r2SCAN meta-GGA run on orthorhombic ordered Hf₀.₅Zr₀.₂₅Ti₀.₂₅N [Pmm2] finished: DOS within ~0.2 eV of E_F = 0.340 states/eV per atom